Simulation summary

Within r2SCAN-L, triclinic Y2C2Se in P-1, #2 is found to have a density of states within about 0.4 eV of the Fermi energy of 0.302 states/eV per atom.
O_{C} (site 2 of 2) in monoclinic Zr5C4N in C2/m, #12 (1-in-12 replacement) was studied in HSE06, where its density of states within about 0.4 eV of the Fermi energy equals 0.173 states/eV per atom.